DFT results

rVV10 predicts that Nb2VZrN4 (P3m1, #156) has a density of states within about 0.2 eV of the Fermi energy of 0.301 states/eV per atom.
r2SCAN+rVV10 gives NiCo5 (P4/mmm, #123) a total magnetic moment per atom of 1.67 μ_B/atom.
DFT-HSE06 gives Rh2Al3 (P-3m1, #164) a wavenumber of the lowest-lying optical phonon at the Brillouin zone centre (negative if imaginary) of 171.6 1/cm.
DFT-r2SCAN predicts that AlZnCa (C2/m, #12) has a dimensionless electron–phonon coupling λel-ph of 0.394 and an electronic mean free path at T = 300 K of 8.012 nm.